amorphous InGaZnO4 of low density (4.75 g/cm³), O atom (bonded to 2 Ga and 1 Zn; 2.99 Å from the defect) at an O vacancy holding one H (charge -1; as H on metal; the missing O was bonded to 1 In, 1 Ga and 1 Zn; nearest metals In at 2.0 Å, Zn at 2.0 Å, Ga at 2.0 Å, Ga at 3.0 Å and Zn at 3.7 Å)
functional: HSE06 on r2SCAN geometries
remark: such values missed their lab check; a learned potential made the glass; it may ionize in a larger cell; metals trap two of the electrons, and in HSE06 such forms are almost never as stable as charge +1
quadrupole coupling C_Q of ¹⁷O: 5.24 MHz